## InB4N3P2 [Imm2]
PET-MAD-S 1.6 (machine-learned potential) results
formation energy: 0.0 eV per atom

## BeCdSe5Zn3 [Imm2]
DFT (r2SCAN) results
lowest optical phonon at the zone centre (negative if imaginary): 40.56 cm⁻¹
mean electronic relative permittivity: 6.296
long-wavelength refractive index (mean over directions): 2.509